Simulation summary

With r2SCAN, we obtain for BaGa2Sb2O7 (R32) (gap: HSE06, wavelength: 589, thickness: 500) a computed Kane parameter Ep for the transition across the lowest direct bandgap of 2.33 eV.

With r2SCAN+rVV10, we obtain for MgIn2GeN4 (Pmn2_1) a shear modulus G of 70 GPa and an E of 183 GPa.

Calculations on Tb3Tm intermetallic (I4/mmm) with linear response in r2SCAN yield a dimensionless e-ph coupling constant of 0.80.

Calculations on La2Hf2O5S2 (I4/mmm) with HSE06 yield a computed minimum direct band gap of 3.28 eV.

With Boltzmann equation in the hybrid HSE06, we obtain for Mn3(AsO4)2 (I-4) (temperature: 300) (remark: without scattering by spins) a HSE06 lattice thermal conductivity κ_lat at 300 K, averaged over x, y and z of 1.42 W/mK, a LTC in the most thermally resistive direction at 300 K from the phonon Boltzmann equation at the HSE06 level of 0.97 W/mK and a ratio of maximum to minimum directional lattice thermal conductivity at 300 K from the Boltzmann transport equation with HSE06 of 1.68.

With r2SCAN+U, we obtain for gadolinium zirconium oxide (Gd2ZrO5) (P2_1/c) (temperature: 300) (remark: without scattering by spins) a lattice thermal conductivity along the most conductive direction at 300 K (BTE, r2SCAN+U) of 2.15 W/mK, a r2SCAN+U BTE mean phonon thermal conductivity at 300 K neglecting phonon-isotope scattering of 1.81 W/mK, a BTE-calculated LTC along the a axis at 300 K using r2SCAN+U of 1.67 W/mK, a lattice thermal conductivity along the b axis at 300 K (BTE, r2SCAN+U) of 2.15 W/mK and a κL along c at 300 K (r2SCAN+U, phonon BTE) of 1.51 W/mK.

Calculations on LiYSiO4 (P2_1/c) with HSE06 yield a computed minimum direct band gap of 6.97 eV and a computed Eg^SOC of 6.97 eV.

With r2SCAN+rVV10, we obtain for cesium telluride (Cs2Te3) (Cmc2_1) a shear modulus G of 8 GPa and an E of 20 GPa.

With r2SCAN, we obtain for La2Al7 intermetallic (P-3m1) a net magnetic moment μ of 0.0 μB/atom.

With r2SCAN+rVV10, we obtain for Mg2In2SeS4 (P-3m1) a max. principal κL (300 K, BTE, r2SCAN) of 9.03 W/mK.

With r2SCAN+rVV10, we obtain for the (10-10) surface of Zr6CuBi2 (P-62m) an E_surf of 1.6 J m-2.

With r2SCAN+rVV10, we obtain for the (100) surface of Ca3Ti2O7 (Cmc21) an E_vac − E_VBM of 4.7 eV.

Calculations on magnesium tungsten oxide (Mg2WO5) (Cmcm) with r2SCAN with the gap of HSE06, with independent particles yield a maximum refractive index over all polarization directions at a wavelength of 450 nm of 2.15.

With r2SCAN, we obtain for copper gallium chloride (CuGaCl4) (P-42c) a K0 of 14 GPa.

With r2SCAN, we obtain for strontium bismuth oxide (SrBi3O6) (R-3) a largest local moment of 0.26 μB, a net magnetization of 0.07 T, an absolute spin polarisation at the Fermi level of 75 % and a min(E_non-FM) − EFM of 5 meV per magnetic atom.

With r2SCAN, we obtain for titanium tantalum carbide (Ti3Ta2C4) (P-3m1) a K0 of 261 GPa.

Calculations on YAgAl2 intermetallic (R-3m) with r2SCAN, from the optical spectrum yield a free-carrier plasma frequency ωp of 3.55 eV.

With r2SCAN+rVV10, we obtain for the (10-1) surface of Hf2Sb3Te (Cm) an E_surf of 0.9 J m-2.

Calculations on CuPt-ordered Ga2AsP (R3m) with Boltzmann equation in r2SCAN yield a fractional contribution of intermode tunnelling to κph at T = 300 K from the phonon Boltzmann equation in r2SCAN of 0.00 %, a ratio of κL in the most conductive direction to that in the least conductive at 300 K (Boltzmann transport, r²SCAN) of 1.10, a 300 K lattice thermal conductivity (LTC) in the lowest-κ direction from r2SCAN Boltzmann transport calculations of 39.32 W/mK, a mean relative phonon linewidth at 300 K (BTE, r2SCAN) of 0.60 % and a mean phonon thermal conductivity at 300 K calculated with the r2SCAN functional of 42.1 W/mK. In experiments on GaP0.5As0.5 (alloy, F-43m), the thermal conductivity is 14 W/(m K) (polycrystal, 273 K, Te-, Se- or Si-doped, n = 2-4e18 cm-3).

With r2SCAN+DMFT at 600 K, we obtain for scandium titanium nitride (Sc5TiN6) (C2/m) (remark: with mostly assumed scattering) a paramagnetic-state electron thermal conductivity at 600 K from dynamical mean-field theory of 30.6 W/mK.

With HSE06, we obtain for GeSe2 (C2/c) a computed minimum direct band gap of 2.11 eV. As measured, GeSe2 (P21/c) has a band gap of 2.5 eV (crystalline).

With r2SCAN, we obtain for zirconium titanium nitride (ZrTi2N4) (Cmcm) a density of 5.56 g cm⁻³, a decomposition energy (negative if stable) of 12 meV per atom, an E_coh of 6.62 eV/atom and an electronic DOS g(EF) of 0.06 per eV per atom.

With r2SCAN+rVV10, we obtain for Cu4TiTe4 (P-43m) a K0 of 66 GPa.

With HSE06, we obtain for cesium copper gold sulfide (CsCuAu2S2) (C2/m) a computed minimum direct band gap of 2.91 eV, a computed Eg^SOC of 2.31 eV, a density of 5.75 g cm⁻³ and a decomposition energy (negative if stable) of -6 meV per atom.